Calculated properties

Task: estimate the HSE06 result for an N dangling bond (backed by three Ga) with S in place of the N near the interface of Al2O3 on GaN(0001) (d = 1.3 Å into GaN, interface 2: N-polar GaN(000-1)/Al2O3) (remark: one site in one model; not checked against measurements).
Answer: passivation reaction energy (negative if exothermic) exchanging atoms with orthorhombic S8 and N2 molecules (Fermi level at mid-gap of GaN) -1.77 eV